First-principles data

Compound & Space group & Case & Theory & Result \\
\hline
Ba2TaO4 & I4/mmm & -1.6% [001] uniaxial strain & hybrid DFT (HSE06) & electronic density of states near the Fermi level (within about 0.2 eV) 0.249 states/eV per atom; energy difference ΔE with respect to the unstrained lattice 2.229 meV atom⁻¹; σ_uniaxial (tensile > 0) -2.489 GPa \\
Hf2FeIn & P4/mmm & - & rSCAN & electronic density of states near the Fermi level (within about 0.2 eV) 0.773 states/eV per atom; mean Fermi velocity ⟨v_F⟩ 3.367 10⁵ m/s; spin polarization near the Fermi level 9.39 %; highest spin moment of any atom 1.229 μB \\
Cs2N2F & C2/m & - & DFT-PBEsol & electronic density of states near the Fermi level (within about 0.2 eV) 0.478 states/eV per atom \\
Ni2CuIn2 & P-3m1 & - & SCAN & electronic density of states near the Fermi level (within about 0.2 eV) 0.582 states/eV per atom \\
Fe2Co & P-3m1 & - & HSE12s & electronic density of states near the Fermi level (within about 0.2 eV) 0.405 states/eV per atom; spin polarization near the Fermi level -52.23 %; highest spin moment of any atom 3.184 μB \\
RuRh4Ni5 & P3m1 & - & AM05 & electronic density of states near the Fermi level (within about 0.2 eV) 1.689 states/eV per atom; spin polarization near the Fermi level -34.49 %; highest spin moment of any atom 0.747 μB \\
TiAg & Pm-3m & lattice fixed to that of TiCo & r2SCAN+SOC & electronic density of states near the Fermi level (within about 0.2 eV) 1.511 states/eV per atom \\
CsHfI3 & P63/mmc & - & DFT (LDA) & electronic density of states near the Fermi level (within about 0.2 eV) 0.579 states/eV per atom \\